Calculated properties

the study of adsorption in HSE06+D4 (starting from r2SCAN's structures) run on (001)-oriented ScCu5Ga7 surface in Imm2 finished: adsorption energy of sulfur from HSE06 with the D4 dispersion correction = -1.94 eV
r2SCAN+rVV10 run on Hf3Ni4As4 in Immm finished: compression modulus = 170 GPa
derived from a search for surface states (r2SCAN) run on CdBe4Te5 in I-4m2 (remark: may differ on a face or cut of like energy) finished: fraction of the bulk semilocal band gap retained at the surface = 89 %
r2SCAN+rVV10 run on Mn6AlGe in P4/mmm finished: modulus of rigidity (G) = 86 GPa, elastic modulus = 210 GPa
r2SCAN+U run on Lu24Cu7TiO48 in P1 finished: compression modulus = 160 GPa
DFT (r2SCAN) run on hexagonal DyPdAl (remark: 4f moments left out) finished: magnetic moment per atom = 0.0 μB/atom
DFT (r2SCAN) run on Ba24Sn7RuO40 in C2 finished: ΔH_f = -2.5 eV/atom
derived from a search for surface states (r2SCAN) run on Ba3In2O5Cl2 in I4/mmm finished: fraction of the bulk semilocal band gap retained at the surface = 100 %